Calculations on S_{Si} in zinc-blende GeSi (#216) (ordered alloy, q = +2, T_d) with RPBE at r2SCAN's lattice yield a mean S–Ge distance over 4 neighbors of the defect S atom in a 64-site cell with one k-point of 2.515 angstrom. Calculations on solid In(Me)3 (crystal of discrete molecules packed in P42/n, 8 f.u. in the primitive cell) with rev-vdW-DF2 (remark: this method missed its lab check on differences between like compounds; the crystal has an imaginary mode) yield a ΔZPVE (solid → vapor) of -5.7 kJ/mol. Calculations on the reaction CCHC(C)CHCCHC* → CCHC(C)CHC* + CHC* on Ru(10-11) with harmonic transition-state theory on rev-vdW-DF2 (remark: this method missed its lab check on barriers) yield a log10 k_fwd (s⁻¹) at 200 °C of 4.0, a log10 k_fwd (s⁻¹) at 300 °C of 5.7, a log10 k_fwd (s⁻¹) at 400 °C of 6.9 and a log10 of the backward rate constant in site⁻¹ s⁻¹ at 300 °C and unit coverages of 3.2. With HSE06 ΔSCF on r2SCAN+rVV10 geometries, we obtain for a W atom (bonded to 6 F, and to O of the surface) of intact adsorbed WF6 on bare amorphous InGaZnO4 (coverage 0.86 per nm²) (remark: its lab check passed, but had no case like this; one small patch, and a learned potential made the glass; partly dissociated, with a bond stretched by over 18%; its calibration, in a metal, may not carry over; a bond of the surface opens; less sure, as electrons probably drifted into a level that the hole pulls down; functionals disagree widely; less sure for a transition metal in a compound) an E_B(W 4f7/2) (adsorbate-free surface E_vac = 0, calibrated to one experimental line) of 44.24 eV. With r2SCAN with HSE06 band edges, we obtain for Cu_{i} in A-type La2O3 (remark: a lower state may be missing; less sure for a partly filled d or f shell; r2SCAN misplaces the host's 4f levels; the host's gap may be too narrow) a (+3/+2) thermodynamic transition level above the valence band edge of 1.12 eV, a (+3/+2) thermodynamic transition level below the conduction band edge of 4.17 eV, a (+2/+1) thermodynamic transition level above the valence band edge of 1.40 eV, a (+2/+1) thermodynamic transition level below the conduction band edge of 3.89 eV, a (+1/-1) thermodynamic transition level above the valence band edge of 4.00 eV and a (+1/-1) thermodynamic transition level below the conduction band edge of 1.29 eV. With ωB97M-V//r2SCAN+rVV10, we obtain for the etch step *Al + *OH + HF(g) → *Al-F + H2O(g) (HF turning OH into H2O) on hydroxylated α-Al2O3(0001) surface (15.3 bridging OH/nm²) (1.37 nm² slab cell) (remark: not checked against measurements; a lower path may exist) a reaction barrier with respect to the adsorbed reactant of 2.10 eV, an apparent activation barrier relative to the separated reactants of 1.26 eV and a barrier for the reverse step, starting from the adsorbed products of 2.42 eV. With r²SCAN, we obtain for an In atom (neighbours O at 2.13, 2.18, 2.22, 2.25 and 2.26 Å; H at 2.06 Å; nearest metal Ga at 3.08 Å; 2.06 Å from the defect) at an O vacancy holding one H (charge 0; as H on metal; the missing O was bonded to 2 In and 1 Ga; nearest metals Ga at 1.8 Å, In at 2.2 Å, In at 2.3 Å, Ga at 3.0 Å and Ga at 3.4 Å) in amorphous indium-gallium oxide (1:2 In:Ga) (remark: not checked against measurements; a learned potential made the glass; this method's Ga and In couplings were 30 to 70% too small in two measured radicals; the isotropic part lacks core polarization; this form is never the stable one in HSE06) a ¹¹⁵In isotropic hyperfine coupling constant of 80.4 MHz, a ¹¹⁵In A-tensor principal value (smallest by absolute value) of 73.3 MHz, a middle eigenvalue of the In-115 hyperfine matrix (ordered by magnitude) of 74.3 MHz and an A_max(¹¹⁵In) (hyperfine principal value of largest magnitude) of 93.6 MHz. With rev-vdW-DF2//r2SCAN+rVV10, we obtain for the reaction Mo(PhEt)2 → C16H19Mo* + H* (by C-H scission; Mo(PhEt)2 = bis(ethylbenzene)molybdenum) at a full inhibitor layer of ethanol (bound by EtOH → C2H5O* + ½ H2; 5.9 per nm²), less one molecule per cell, on clean Mo(110) (in-plane cell area 1.54 nm²) (remark: not checked against measurements; the inhibitors move aside, over an unknown barrier; the reference layer relaxed to a lower form) a final-state energy with products adsorbed, relative to reactants at infinite separation of -0.64 eV. With transition-state theory on r2SCAN+rVV10, we obtain for the ligand transfer F* + SiCl4 → Cl* + SiFCl3, which hands Cl to a top La atom (originally bonded to 9 F; already with 1 Cl in place of as many F) on (0001) LaF3 (1.33 nm² slab cell) (remark: this method missed its lab check on barriers; other bonds change too; the barrier may be largely the molecule's release from another site) a log10 of the rate per empty site in s⁻¹ for gas-phase reactant at 1 Torr crossing the barrier at 150 °C of 2.9, a log10 of the rate per empty site in s⁻¹ for gas-phase reactant at 1 Torr crossing the barrier at 250 °C of 2.6, a log10 of the rate per empty site in s⁻¹ for gas-phase reactant at 1 Torr crossing the barrier at 350 °C of 2.4, a log10 k (k in s⁻¹) at 150 °C, starting from the adsorbed state of 7.1, a log10 k (k in s⁻¹) at 250 °C, starting from the adsorbed state of 8.1 and a log10 k (k in s⁻¹) at 350 °C, starting from the adsorbed state of 8.7. Calculations on an O atom (bonded to 3 In and 1 Ga at 1.90 to 2.29 Å) in amorphous indium gallium zinc oxide with an atomic ratio of In:Ga:Zn = 2:2:1 (quenched structure 3, no defects) with HSE06 on r2SCAN geometries (remark: such values missed their lab check; a learned potential made the glass) yield a ¹⁷O QCC (C_Q) of -1.50 MHz. With PBEsol (partly with r2SCAN force constants) + T-matrix and Boltzmann transport, we obtain for Bi_{C} in cubic diamond (C) (charge state +1, free-carrier scattering neglected, defect concentration 1 × 10²⁰ cm⁻³) (remark: the same calculation in r2SCAN missed its lab check on dopants that give free carriers; from a small supercell, whose images affect the defect strongly) a κ_lat(200 K) of 444 W/mK, a κ_lat(400 K) of 413 W/mK and a κ_lat(600 K) of 383 W/mK. With scalar-relativistic ωB97M-V, we obtain for an isolated system of one neutral nickel atom and one neutral copper atom (lowest electronic state found, relative to the separated-atom limit) (remark: not checked against measurements) a pair potential V(r) at r = 1.2 Å of 30.77 eV, a pair potential V(r) at r = 1.3 Å of 18.52 eV, a pair potential V(r) at r = 1.4 Å of 10.86 eV, a pair potential V(r) at r = 1.5 Å of 6.065 eV, a pair potential V(r) at r = 1.6 Å of 3.028 eV and a pair potential V(r) at r = 1.8 Å of -0.176 eV. With r2SCAN+rVV10//rev-vdW-DF2, we obtain for atomic F adlayer on Co/Si-terminated CoSi2(110) (slab cell with a surface area of 1.21 nm²) (remark: not checked against measurements; the surface itself rearranges; lies above a mixture of thinner and denser layers in rev-vdW-DF2; may be far too high, as forms that rebuild the surface were set aside) an average formation energy per adsorbate at a coverage of 14.0 nm⁻², relative to gas-phase F2 of -3.92 eV. With LAK + Landauer transport, we obtain for S at the Σ5 (001) twist grain boundary in fcc Cu (substituting for Cu, 3.13 solute atoms per nm²) (remark: the same calculation in r2SCAN missed its lab check on pure metals' clean boundaries; the solute changed the boundary's structure; may not be converged) an excess specific resistance relative to the clean boundary of 0.541 fΩ m², an areal resistance of 0.697 fΩ m², a ⟨R⟩, average electron reflection probability of 43.5 % and a Landauer–Büttiker conductance per unit area of 0.6233 ×10¹⁵ S/m². Calculations on the removal of one surface atom as Ni(g) on Ni(111) slab, initially bare, with Cl surface coverage of 14.4 atoms per square nanometre (0.62 nm² slab cell) with r2SCAN+rVV10 (remark: not checked against measurements; a rebuilt layer, which a real surface needn't reach; an upper bound; its electronic state is in doubt) yield a removal energy of the most easily removed site found, with surface species providing any ligands of 5.10 eV. Calculations on amorphous In_5Sn_1O_x with r²SCAN (remark: a learned potential made the glass; not checked against measurements; sensitive to soft modes) yield an ionic part of the static dielectric constant of 12.9.